## Na<sub>2</sub>CrO<sub>4</sub>·4H<sub>2</sub>O (space group P2<sub>1</sub>/c, No. 14), (001) slab, half a plane of Na termination above H, O, O, H, NaOH, O<sub>2</sub>H<sub>2</sub>, OH, H, H, 2 O, Cr, Cr, 2 O, H, H, OH, O<sub>2</sub>H<sub>2</sub>, NaOH, H, O, O, H, 2 Na and H, from the bulk band edges
hybrid DFT (HSE06) results
electron affinity: 2.62 eV

## paralstonite BaCa(CO<sub>3</sub>)<sub>2</sub>, small hole polaron
DFT (r2SCAN) results
trapping energy: 0.83 eV
level above valence band: 1.94 eV
distortion energy: 1.11 eV
hopping barrier: 0.34 eV